Calculated properties

Pd3MnCa2As4 (P-4m2, No. 115), neutral point defect Mn_Pd (4-fold site), 30-atom cell; r2SCAN+rVV10; electronic density of states near the Fermi level (within about 0.4 eV) 0.311 states/eV per atom; spin polarization near EF 5.95 %; total spin magnetic moment of the cell 16.81 Bohr magnetons; largest atomic spin magnetic moment 4.181 Bohr magnetons
Zn2MgTe3(110) (C2221, No. 20), 17.7 Å film; DFT (PBEsol); E_vac − E_CBM 3.8 eV
Al2NiNb (I-4m2, No. 119); HSE06 hybrid DFT; electronic density of states near the Fermi level (within about 0.2 eV) 0.602 states/eV per atom; average Fermi velocity 4.304 10⁵ m/s
Bi3Sr2 (Pnna, No. 52), neutral point defect O_i, 40-atom cell, Bi-rich; r2SCAN meta-GGA; formation energy -2.6 eV